Simulation summary

amorphous InGaZnO4 of low density (4.75 g/cm³), O atom (bonded to 2 In and 2 Zn; 2.78 Å from the defect) at an O vacancy (charge 0; the missing O was bonded to 1 In and 3 Zn; nearest metals Zn at 1.6 Å, In at 1.6 Å, Zn at 2.3 Å, Zn at 3.0 Å and Zn at 3.1 Å)
functional: DFT-r2SCAN
remark: such values missed their lab check; a learned potential made the glass; includes a lasting rearrangement of the glass
¹⁷O quadrupolar coupling constant C_Q: 2.32 MHz
quadrupole asymmetry parameter η: 0.64

amorphous InGaZnO_x (In/Ga/Zn molar ratio 2/2/1), O atom (bonded to 2 In, 1 Ga and 1 Zn at 1.88 to 2.36 Å), pristine structure from quench run 5
functional: DFT-r2SCAN
remark: such values missed their lab check; a learned potential made the glass; the sign means little, as η is near 1
¹⁷O quadrupolar coupling constant C_Q: -2.21 MHz
quadrupole asymmetry parameter η: 0.95